First-principles data

SevenNet-l3i5 (machine-learned potential) gives tetragonal ordered Mo₀.₅W₀.₅O₃ (P4mm) (-2.4% [110] uniaxial strain, lateral dimensions fixed) an energy relative to the unstrained cell of 12.82 meV/atom and a uniaxial stress, positive in tension of -12.05 GPa.
DFT-HSE06 gives cubic Ba₂CdSeO₆ (Fm3̄m) a calculated band gap of 1.77 eV.
r2SCAN+D3(BJ) predicts that trigonal WMoAs₂Br₂ (P3m1) (under biaxial strain of +2% in the (0001) plane, other dimensions fixed) has a calculated smallest direct gap of 0.909 eV.
DFT-r2SCAN predicts that triclinic Ta₄Nb₇ (P1̄) (P = 12 GPa) has a lattice constant a of 2.814 Å, a lattice constant b of 7.050 Å, a lattice constant c of 9.580 Å, a density of 12.19 g/cm³, a mean distance to the nearest neighbour of 2.784 Å and a shortest distance from Ta to its first shell of neighbours of 2.786 Å.